## LuNbO4 in P-4m2
DFT (PBE) results
remark: without LO-TO splitting
highest Γ-point phonon frequency: 623 1/cm

## B2 AlPd, +1.6% uniaxial strain along [110], other dimensions held
DFT (PBE) results
remark: without LO-TO splitting
highest Γ-point phonon frequency: 226 1/cm